Calculated properties

C (Fd-3m), Cd on C's site, charge -1, spin 1/2, about C3v symmetry, nucleus: Cd with 12 C at 1.90 to 2.60 Å, part of the defect, 1.94 Å from the atom with the most spin by DD-PBE0 on HSE06 geometries (remark: the isotropic part lacks core polarization) -> Fermi contact coupling constant of ¹¹¹Cd 276 MHz, axial part (A∥ − a<sub>iso</sub>)/2 of the cadmium-111 hyperfine interaction -161 MHz
gallium mononitride (GaN), cadmium–manganese defect pair (Cd<sub>Ga</sub>–Mn<sub>Ga</sub>), charge +1, spin 1, about Cs symmetry, nucleus: Cd with 4 N at 2.15 to 2.28 Å, part of the defect, 3.24 Å from the atom with the most spin by HSE06 hybrid DFT (remark: the isotropic part lacks core polarization) -> Fermi contact coupling constant of ¹¹¹Cd -30.0 MHz, axial part (A∥ − a<sub>iso</sub>)/2 of the cadmium-111 hyperfine interaction -1.28 MHz